Sc2Ga4O9 (space group C2/m)
functional: HSE
ΔE vs. competing phases: 9 meV atom⁻¹

rhombohedral CuBe3AlO5 (space group R3m, no. 160)
functional: r²SCAN
ΔE vs. competing phases: 11 meV atom⁻¹
cohesion energy: 6.00 eV/atom

orthorhombic Mg5RhPd5Bi (space group Pmmm, no. 47)
functional: r²SCAN
remark: with spin-orbit coupling
ΔE vs. competing phases: 57 meV atom⁻¹

triclinic Zn18GaHf5Zr15N40 (space group P1, no. 1)
functional: r²SCAN
ΔE vs. competing phases: 40 meV atom⁻¹
density of states at the Fermi energy: 0.14 per eV per atom